Computed values

| Compound | Space group | Theory | CBM effective mass [m0] |
|---|---|---|---|
| YGaS3 | R3m | r²SCAN+rVV10 | 0.24 |
| YOBr (yttrium oxybromide) | P4/nmm, #129 | r²SCAN+rVV10 | 0.66 |
| YSc2Se3I3 | Pmmn | r²SCAN+rVV10 | 2.33 |
| SrGa₂P₂ | P6₃/mmc, #194 | r²SCAN+rVV10 | 0.34 |
| alpha-tellurium monoiodide | P-1, #2 | r²SCAN+rVV10 | 0.31 |
| Tl₂HgGeS₄ | I-42m, #121 | r²SCAN+rVV10 | 0.58 |
| AgSbI₄ | C2/m, #12 | r²SCAN | 0.52 |
| LiAgPdCl₆ | P312, #149 | r²SCAN | 1.00 |
| KMnP | P4/nmm | r²SCAN | 1.56 |
| CaMgTe₂ | R-3m, #166 | r²SCAN+rVV10 | 0.39 |
| matlockite-type calcium hydride bromide | - | r²SCAN | 0.68 |
| matlockite-type lead bromofluoride | - | r²SCAN | 0.42 |
| BeGa₂O₄ | Fd-3m, #227 | r²SCAN | 0.35 |
| BeSnN2 | Pna21 | r²SCAN | 0.24 |
| GaSeBr | Pnnm, #58 | r²SCAN | 0.30 |
| Ba6CdSn3Nb2O18 | I4mm | r²SCAN, without spin-orbit coupling | 0.49 |